DFT results

With DFT-PBEsol, we obtain for the (001) surface of HgCd2 in I4/mmm (17.3 Å film) a calculated energy band gap of 0.00 eV.
With SOGGA11, we obtain for substitutional W on the Ti site in NiAs-type titanium monoselenide (1/18 substitution) a density of states within about 0.4 eV of the Fermi energy of 0.735 states/eV per atom.
Calculations on a (110) slab of HfCoNiGa in F-43m, cubic (8.5 Å thick film) with PET-OMat-S (machine-learned potential) yield a specific surface energy of 1.63 J/m^2.
Calculations on a neutral Ta monovacancy in a sheet of TaOI2 (32-atom supercell) with DFT (LDA) (remark: doubtful: a missing or small moment may come from starting with too little spin, or none) yield a total magnetization of the cell of 0.002 Bohr magnetons and a max. atomic spin moment m_s of 0.001 Bohr magnetons.
With vdW-DF3-opt1, we obtain for a (110) slab of MgScRhPd in F-43m, cubic (6.7 Å thick film) (remark: doubtful: it includes the strain energy of another functional's geometry) a specific surface energy of 1.59 J/m^2.
With DFT-r2SCAN, we obtain for a neutral H monovacancy (site 2 of 3) in LiH3Se2O6 in P1, triclinic (72-atom supercell) a calculated widest DOS gap near the Fermi level E_F of 3.874 eV and a calculated energy separation between the highest filled and lowest empty states of 0.877 eV. Experimentally, undoped LiH3Se2O6 (Pc) has an optical gap of 4.9 eV (single crystal, 298 K, approximate value, optical absorption edge).
Calculations on substitutional Ga on the Al site (site 2 of 2) in BaAl4O7 in Pmn21, orthorhombic (x_Ga = 6.25%) with DFT-PBEsol yield a calculated widest DOS gap near the Fermi level E_F of 4.099 eV and a calculated energy separation between the highest filled and lowest empty states of 4.099 eV.
With mTASK, we obtain for Ga6P2As3Sb in Pmm2 a calculated widest DOS gap near the Fermi level E_F of 1.179 eV and a calculated energy separation between the highest filled and lowest empty states of 1.179 eV.